DFT results

compound, system, method, remark, optical band gap widening of the undoped host with the same number of electrons in the rigid-band model [eV], "m*e,opt of the undoped host in the RBA at matched carrier density [mₑ]", "unscreened ħω_p (undoped host, rigid bands, same electron concentration) [eV]"
InGaZnO4 (R3m) with Br on 1.56% of the O sites (7.7×10²⁰ cm⁻³), "crystal with Ga and Zn in separate layers, periodic array of neutral dopants, site beside 1 Ga and 3 Zn, at the undoped r2SCAN lattice, no spin-orbit coupling", r2SCAN meta-GGA, the same calculation in HSE06 missed its lab check, 1.005, 0.391, 1.64